First-principles data

Task: estimate the DFT (PBEsol) result for Al1 Ga2 In1 P4 (P-4m2, #115) (+1% biaxial strain in the (001) plane).
Answer: volume per atom 21.6 Å³ per atom